DFT results

| Formula | Symmetry | Theory | Remark | Enthalpy of formation [eV/atom] |
|---|---|---|---|---|
| Hf2NbCN2 | I4mm | MS2 | doubtful: it includes the strain energy of another functional's geometry | -1.33 |
| Al2Ni3PdZr2 | P3m1 | MACE-MPA-0 (machine-learned potential) | - | -0.67 |
| MoTiSe3Te | P3m1 | rVV10 | - | -0.66 |
| MgCd2ZnO4 | R3m | TM | doubtful: it includes the strain energy of another functional's geometry | -1.49 |
| Zn5CaO6 | C222 | BEEF-vdW | doubtful: it includes the strain energy of another functional's geometry | -1.69 |
| NbRuCu | P63/mmc | HSE06 | - | 0.00 |
| HfTe2 | I4/mmm | HSE06 | doubtful: it includes the strain energy of another functional's geometry | -0.27 |
| NaPS2 | C2/c | LDA | - | -0.67 |